methylated amorphous SiO₂ as a model for SiOCH, with 2.8 Si–CH₃ nm⁻² and 1.4 OH nm⁻², CF3COOH adsorbed, surface cell area 1.45 nm², p = 10 Pa; transition-state theory on r²SCAN+rVV10 (remark: not checked against measurements; one patch of a glass that a learned potential made; the slab may have a lower form); log10 of the fractional coverage of physisorbed or chemisorbed intact molecules in equilibrium with the gas at 250 °C, not counting reactions -6.1